Calculated properties

compound & symmetry & system & theory & result \\
\hline
monoclinic BaCaZnGa₂SnO₈ & Pc, #7 & - & HSE & calculated electronic band gap 3.9 eV \\
cubic MnFe₃Si₄ & Im3̄m, #229 & neutral Fe vacancy defect (Vac_Fe), Fe-rich & r²SCAN & formation enthalpy 1.4 eV \\